Simulation summary

Formula, Symmetry, System, Theory, Remark, Result
H interstitial defect near the Al₂SiO₅–GaN(0001) interface, -, "a-Al₂SiO₅/GaN(0001̄) (N face) interface 2, 2.8 Å into the a-Al₂SiO₅, 1 O bonded at q = +1, 1 Al bonded at q = -1", HSE06 hybrid DFT, one site in one model, "net magnetic moment (spin only) in charge state -1 0.00 μ_B; shortest bond length of the H atom, to Al, charge state -1 1.575 Å; intrinsic atomic orbital charge, H atom, q = -1 -0.25 e"
amorphous InGaZnO₄ with a surface OH density of 6.9 nm⁻², -, "reacted Hf(NEtMe)4 (turned into C12H33HfN4 (with H from the slab, on Ga and O)), surface concentration Γ = 0.43 nm⁻²", r2SCAN on r2SCAN+rVV10 geometries, "one small patch, and a learned potential made the glass; the surface is metastable, as it has a lower form; other products may be lower", adsorbate-induced vacuum level shift relative to the adsorbate-free surface -0.25 eV
hcp Co, P63/mmc, "Re on Co's site next to a vacancy of Co, in the lowest form on its migration path", RPBE, a rival form or path lies close; this method missed its lab check, V_rel -0.4 Å³
O_N near the Al₂O₃/GaN(0001) interface, -, "at a depth of 0.9 Å in GaN, measured from interface 1 between its Ga face (0001) and Al₂O₃", HSE06 hybrid DFT, one site in one model; shallow levels aren't counted, charge state stable throughout the band gap of GaN 1 e
vapor-phase conversion of GeCl₄ and In(CH₃)₃ into GeCl₃CH₃ and In(CH₃)₂Cl by exchange of ligands, -, -, transition-state theory with Eckart tunneling on ωB97M-V//ωB97X-D3(BJ), not checked against measurements, common logarithm of the limiting high-pressure reaction probability per collision at 100 °C -15.6; common logarithm of the limiting high-pressure reaction probability per collision at 200 °C -13.6; common logarithm of the limiting high-pressure reaction probability per collision at 300 °C -12.3; common logarithm of the limiting high-pressure reaction probability per collision at 400 °C -11.3
4H-SiC, "P6₃mc, No. 186", "pair made of a silicon-on-carbon antisite defect and magnesium incorporated on the silicon sublattice, 4H polytype, charge -1, spin 1/2, on the quasi-cubic site of C and the quasi-cubic site of Si, about C3v symmetry, nucleus: C with 3 Si at 1.81 to 1.84 Å and 1 Mg at 2.03 Å, 3.17 Å from the atom with the most spin, mean of 3 alike", PBEsol on HSE06 geometries, -, isotropic ¹³C hyperfine coupling constant 19.7 MHz; b(¹³C) (where A∥ = a + 2b) 6.06 MHz; spin density integrated over the atom's Voronoi cell 0.065 electrons
rutile TiO₂, "P4₂/mnm, No. 136", "iron incorporated on the titanium sublattice, total magnetic moment 5 μB for q = -1 and 4 μB for q = -2", r2SCAN meta-GGA, "depends on the cell's size; the host also self-traps holes; such barriers missed their lab check, and real ones can be far lower", "classical hole trapping barrier from configuration-coordinate potential energy curves, defect charge -2 before capture 0.65 eV"
monoclinic (P21/c) ZrO2 with Sr on 6.25% of the cation sites and Nb on 12.5% of the cation sites, -, "stress-free, one quasi-random Zr26Nb4Sr2O64 cell", HSE06 hybrid DFT, not checked against measurements, average high-frequency dielectric constant ε∞ 4.59
β-Si3N4, P63/m, "Mg on Si's site next to interstitial H, net spin 1 μB at charge 0 and 0 μB at charge -1, in a metastable form at charge -1", HSE06 hybrid DFT, such energies were too low in their lab check, vertical emission energy for recombination of a conduction band electron with the defect in charge state 0 4.01 eV; Franck-Condon photoionization energy for hole release from charge 0 1.76 eV
zinc on the hafnium site near the interface of a-HfO₂ on a-InGa₃Zn₂O₈, -, "z = 5.6 Å into a-HfO₂ (z = 0 at interface 2), bonding neighbors: 7 O", TASK, one site in one model; the glass itself may hold the carrier; includes a wider rearrangement of the stack; involves a charge at which the stack's own anions bond to each other; not converged with the cell's size; the same calculation in HSE06 missed its lab check, Fermi level above the amorphous InGa₃Zn₂O₈ VBM at which charge states 0 and -2 have equal formation energy 0.32 eV
In-Ga-O in the amorphous phase (In:Ga at. ratio 1:5), -, "Ga atom (bonded to 5 O; 3.97 Å from the defect) at an O vacancy with one H 2.8 Å away (charge -1; as H on metal; the missing O was bonded to 3 Ga; the metals nearest to the vacant site are Ga at 1.5 Å, Ga at 1.7 Å, Ga at 2.2 Å, Ga at 3.2 Å and Ga at 3.3 Å)", LAK on r2SCAN geometries, "such values missed their lab check; a learned potential made the glass; metals trap two of the electrons, and in HSE06 such forms are almost never as stable as charge +1", NQCC C_Q for Ga-71 13.0 MHz
"aqueous conversion of [Hg(C2H7NO)2]²⁺ (roughly seesaw, singlet, ligand bound by 2 alcohol OH and 2 amine N, protonated at coordinated alcohol O ×2) to [Hg(C2H7NO)2(H2O)]²⁺ (seesaw, singlet, ligand bound by 1 alcohol OH and 2 amine N, protonated at alcohol O and coordinated alcohol O)", -, "balanced by liquid water; ligand, in any protonation state: ethanolamine", ωB97M-V/SMD//B3LYP-D4 with no outer waters, not checked against measurements, standard Gibbs free energy change at 25 °C 14.3 kJ mol⁻¹
C-type Y₂O₃, -, "pair made of zirconium incorporated on the yttrium sublattice and aluminum incorporated on the yttrium sublattice, charge -1, on the Y site with 6 O at 2.25 to 2.33 Å, atom: Al with 3 O at 1.82 to 1.86 Å and 2 Y at 2.98 to 2.99 Å, part of the defect", PBEsol ΔSCF on r2SCAN geometries, "such values missed their lab check, which had only other elements", Al 2p XPS chemical shift vs. Al on the Y site (q = 0) -1.39 eV
In-Zn-O in the amorphous phase (In:Zn at. ratio 1:3), -, "O atom (bonded to 3 Zn; 2.87 Å from the defect) at interstitial H (charge -1; as a hydroxyl; nearest metals Zn at 2.4 Å, Zn at 2.9 Å, In at 2.9 Å, Zn at 2.9 Å and In at 3.0 Å)", r2SCAN meta-GGA, "such values missed their lab check; a learned potential made the glass; it may ionize in a larger cell; metals trap two of the electrons, and in HSE06 such forms are almost never as stable as charge +1; includes a lasting rearrangement of the glass", ¹⁷O quadrupolar coupling constant C_Q 4.40 MHz; quadrupolar asymmetry parameter ηQ 0.82
amorphous In-Ga oxide (In:Ga = 1:2), -, "Ga atom (neighbours O at 1.79, 1.83, 1.86 and 1.90 Å; nearest metal Ga at 2.92 Å; 2.4 Å from the defect) at interstitial H (charge +1; as a hydroxyl; nearest metals Ga at 2.4 Å, Ga at 2.4 Å, Ga at 3.0 Å, Ga at 3.1 Å and In at 3.4 Å)", LAK ΔSCF on r2SCAN geometries, "not checked against measurements; a learned potential made the glass; without the cell's charged background, about 0.2 eV higher per unit of positive charge", "EB(Ga 2p) − ⟨EB(Ga 2p, defect-free film)⟩ 0.58 eV"
Ge(001)-(2×1) with all other surface sites capped by H, -, "reaction SnH2* → Sn* + H2(g) (elimination from an adsorbed fragment; the group's H leaves with one of its own H atoms) bridging neighbouring atoms of two dimers in one row (Ge and Ge), surface cell area 2.56 nm²", transition-state theory on r2SCAN+rVV10, not checked against measurements, log10(k/s⁻¹) at 300 °C 0.3; log10(k/s⁻¹) at 400 °C 2.3; log10(k/s⁻¹) at 500 °C 3.7
gas-phase ligand exchange Rh(CH2CHCH2)3 + Al(N(CH3)2)3 → Rh(CH2CHCH2)2(N(CH3)2) + Al(CH2CHCH2)(N(CH3)2)2, -, -, r2SCAN-D4//ωB97X-D3(BJ), not checked against measurements, 298 K enthalpy of the transition structure for elementary step 1 of 2 on the singlet PES relative to infinitely separated reactants 52.7 kJ mol⁻¹
the gas-phase dissociative ionization e⁻ + PMe2(NiPr2) → PMe2 + NiPr2⁺ (rearranged) + 2 e⁻, -, -, PBE0-D3(BJ)//ωB97X-D3(BJ), not checked against measurements, thermodynamic energy threshold E_thr at 0 K 7.42 eV
aqueous cleavage of the Ge-Ge bond of Ge(OGeH3)3-GeH3 (a cluster model of germanium under its native oxide) by F⁻, -, "associative attack at 1 molar etchant, with 3 more water molecules included explicitly", ωB97M-V/C-PCM//B3LYP-D4, this method missed its lab check, ΔGPC relative to isolated reactants (T = 25 °C) 6.8 kJ mol⁻¹
baddeleyite-type HfO₂, -, "pair made of hydrogen at an interstitial site and silicon incorporated on the hafnium sublattice, total magnetic moment 0 μB for q = +1 and 1 μB for q = 0", HISS, one charge is never the lowest (negative U); one vibration describes it poorly; the host also self-traps holes; such values missed their lab check, full width at half maximum of the emission band at 0 K for hole capture at charge 0 0.51 eV
near-interface Si dangling bond with three Si back-bonds at SiO₂/Si(001) in model 3, -, "0.8 Å into the Si from interface 2, total charge 0, reaction: Si• + HCl → Si-Cl + H", r2SCAN meta-GGA, "one path at one site in one model; the released atom ends up bonded, not free; may include a change elsewhere in the stack; not checked against measurements", "transition-state energy relative to the isolated neutral dangling bond and gas-phase HCl 1.33 eV; FS energy referenced to the separated reactants, neutral dangling bond and gas-phase HCl 0.22 eV"
amorphous-phase GeS₂, -, "reaction Ge-S + H2 → Ge-H + H-S of one molecule with one Ge-S bond, one typical bond, r = 2.26 Å, θ(Ge–S–Ge) = 83°, nearest neighbors of attacked Ge: 4 S, of leaving S: 2 Ge", transition-state theory on r2SCAN+rVV10, not checked against measurements; a learned potential made the glass; no tunnelling or back reaction, "log10 of the attempt frequency in s⁻¹ at 25 °C, including the zero-point energy factor 10.5; log₁₀ k (k in s⁻¹, from the reactant complex, 400 °C) -5.0; base-10 logarithm of the per-bond reaction rate in s⁻¹ under equilibrium with the gas phase (p = 1 bar, T = 400 °C) -8.3; log10 of the attempt frequency in s⁻¹ at 400 °C, including the zero-point energy factor 10.4; log₁₀ k (k in s⁻¹, from the reactant complex, 900 °C) 1.4; base-10 logarithm of the per-bond reaction rate in s⁻¹ under equilibrium with the gas phase (p = 1 bar, T = 900 °C) -1.6"
zincblende ZnS, "F4̄3m, No. 216", molybdenum at an interstitial site, HSE06 hybrid DFT, a lower state may be missing; this method missed its lab check, upper limit of the stable charge-state range 3 e; lower end of the stable charge-state range 0.00 e
germanium on the hafnium site near the interface of a-HfO₂ on a-SiO₂, -, "z = 0.1 Å into a-HfO₂ (z = 0 at interface 2), bonding neighbors: 7 O", TASK, one site in one model; shallow levels aren't counted; includes a wider rearrangement of the stack, most stable defect charge state with the Fermi energy at the amorphous HfO₂ valence-band edge 2 e; most stable charge state when EF lies at the CBM of a-HfO₂ -2 e
Ga-Zn-O in the amorphous phase (Ga:Zn at. ratio 1:5), -, "Zn atom (bonded to 4 O; to 5 O without the defect; 3.90 Å from the defect) at interstitial H (charge -1; as a hydroxyl; nearest metals Zn at 2.3 Å, Zn at 2.4 Å, Zn at 2.5 Å, Ga at 2.5 Å and Zn at 2.7 Å)", r2SCAN meta-GGA, "such values missed their lab check; a learned potential made the glass; metals trap two of the electrons, and in HSE06 such forms are almost never as stable as charge +1; includes a lasting rearrangement of the glass", ⁶⁷Zn NQCC (C_Q) -17.4 MHz; quadrupolar asymmetry parameter ηQ 0.49
RhAl, "Pm3̄m, No. 221", lithium incorporated on the rhodium sublattice, optB86b-vdW on r2SCAN geometries, not checked against measurements, dissolution energy of Li with elemental bulk Li and Rh as reference states 1.61 eV
bare Mo(110), -, "C atom (bonded to 3 H and C; one of 3 alike) of intact adsorbed (3-aminopropyl)triethoxysilane, coverage 0.65 per nm²", r2SCAN ΔSCF on r2SCAN+rVV10 geometries, not checked against measurements; the hole is probably overscreened in this small cell, "core-level C 1s binding-energy shift (relative to C bonded to 3 H and C in gaseous APTES, after adding the adsorbate-free surface's work function) 0.01 eV; final-state (screening) part of the C 1s shift (relative to C bonded to 3 H and C in gaseous APTES, after adding the adsorbate-free surface's work function) -1.94 eV"
"Pca2₁ ZrO₂ with 18.8% Tb on cation sites, compensated by vacancies on 4.69% of O sites", -, "zero stress, one Zr₂₆Tb₆O₆₁ special quasirandom structure (SQS)", r2SCAN+rVV10, the polar phase is strongly distorted; a more distorted form of the stress-free polar phase is lower, volume per cation site 34.87 Å³; mean polar shift of the anions from ideal fluorite positions 0.184 Å
"Mn-substituted InGaZnO₄ (R3m, 11.1% of the Zn sublattice, 1.4×10²¹ cm⁻³)", -, "crystalline, separate Ga and Zn layers, periodic dopants (q = 0), undoped r2SCAN cell, w/o SOC", LAK on r2SCAN geometries, not checked against measurements; the valence band edge is ill-defined, theoretical centroid of the third-lowest majority-spin gap impurity band relative to E_VBM 1.70 eV; theoretical bottom of the third-lowest majority-spin impurity band in the gap (above the valence band edge) 1.66 eV; theoretical top of the third-lowest majority-spin impurity band in the gap (above the valence band edge) 1.73 eV; filling of the third-lowest majority-spin impurity band in the gap 100 %; share on Mn of the third-lowest majority-spin impurity band in the gap 71 %; share on Mn's neighbors of the third-lowest majority-spin impurity band in the gap 17 %
bare GaN(101̄0) surface, -, "C atom (bonded to 2 F and C, and to N of the surface; one of 2 alike) of intact adsorbed hexafluorobutadiene, surface concentration Γ = 1.01 nm⁻²", PBEsol ΔSCF on r2SCAN+rVV10 geometries, "its lab check passed, but had no case like this", binding energy Eb of the carbon 1s level with respect to the vacuum level of the surface without adsorbates (calibrated to one measured line) 294.45 eV
hexagonal La2O3, P-3m1, "Sc on La's site, charge -1, spin 1/2, about Cs symmetry, nucleus: La with 7 O at 2.34 to 2.84 Å, with the most spin", HSE06 hybrid DFT, "hardly checked against measurements for such a metal; the cell is far too small for this state; the orbital term is left out, and may be large; the isotropic part lacks core polarization", lanthanum-139 principal hyperfine constant closest to zero 3.65 MHz; intermediate-magnitude principal value of the ¹³⁹La hyperfine tensor 6.82 MHz; principal ¹³⁹La hyperfine coupling of largest magnitude 19.4 MHz
the reaction Ir(hfac)(CO)2* + H* → Ir(CO)2* + Hhfac* on Ir(211) precovered with 5.5 H per nm², -, "1.82 nm² cell, Hhfac: hexafluoroacetylacetone (enol), hfac: hexafluoroacetylacetonate", harmonic transition-state theory on rev-vdW-DF2, "this method missed its lab check on clean surfaces' barriers; may be too fast, as any rise to the separated fragments isn't counted", "log₁₀(k1/s⁻¹), forward step, per site with θ = 1 for each adsorbed reactant, T = 200 °C 5.7; log₁₀(k1/s⁻¹), forward step, per site with θ = 1 for each adsorbed reactant, T = 300 °C 7.0; log₁₀(k1/s⁻¹), forward step, per site with θ = 1 for each adsorbed reactant, T = 400 °C 7.9"